Computed values

According to Boltzmann equation in PET-MAD, on a structure that the potential relaxed and DFT didn't, matlockite-type barium bromide fluoride (temperature: 300, grain: 20) has a κ<sub>l</sub>,avg (grain size 20 nm, 300 K, MLIP-BTE) of 1.36 W/m-K. According to Boltzmann equation in PET-MAD, on a structure that the potential relaxed and DFT didn't, CdTe (cadmium(II) telluride) (F-43m) (temperature: 300, grain: 20) has a κ<sub>l</sub>,avg (grain size 20 nm, 300 K, MLIP-BTE) of 1.27 W/m-K.